DFT results

clean α-Al2O3(0001) surface, surface Al atom (bonded to 3 O, and to Cl of the adsorbate; 0.4 Å above the adsorbate-free surface's top heavy atom) beside reacted BCl3 (split into BCl2 (on Al and O) and Cl (on Al)), at a coverage of 0.73/nm² by r2SCAN+rVV10 (remark: other products may be lower) → shortest Al–O bond length 1.70 angstrom, d_max(Al–O) 1.81 angstrom, bond length between surface Al and adsorbate Cl 2.27 angstrom